- beta-silicon nitride [P63/m], interstitial N, q = +1, N site (3 × Si, 1.73 Å): r²SCAN (remark: such values missed their lab check) initial-state N 1s binding-energy shift from the perfect crystal (one atom 0.0 Å from the defect's centre) 3.42 eV, initial-state N 1s binding-energy shift from the perfect crystal (one atom 1.2 Å from the defect's centre) 3.82 eV, initial-state N 1s binding-energy shift from the perfect crystal (one atom 2.4 Å from the defect's centre) 0.34 eV, initial-state N 1s binding-energy shift from the perfect crystal (one atom 2.6 Å from the defect's centre) 0.52 eV, initial-state N 1s binding-energy shift from the perfect crystal (one atom 2.7 Å from the defect's centre, the lower in value of 2 sorts there) 0.53 eV, initial-state N 1s binding-energy shift from the perfect crystal (mean over 2 atoms 2.7 Å from the defect's centre, the higher in value of 2 sorts there) 0.78 eV
- wurtzite gallium nitride [P63mc], Sn incorporated on the Ga sublattice paired with the H interstitial, defect charge of 0: r²SCAN (remark: such values missed their lab check) initial-state N 1s binding-energy shift from the perfect crystal (one atom 2.0 Å from the defect's centre) 0.10 eV, initial-state N 1s binding-energy shift from the perfect crystal (mean over 2 atoms 2.1 Å from the defect's centre) -0.09 eV, initial-state N 1s binding-energy shift from the perfect crystal (one atom 2.9 Å from the defect's centre, the lower in value of 2 sorts there) -0.24 eV, initial-state N 1s binding-energy shift from the perfect crystal (mean over 2 atoms 2.9 Å from the defect's centre, the higher in value of 2 sorts there) -0.08 eV, initial-state N 1s binding-energy shift from the perfect crystal (one atom 3.0 Å from the defect's centre) 0.33 eV, initial-state N 1s binding-energy shift from the perfect crystal (one atom 3.7 Å from the defect's centre) 0.12 eV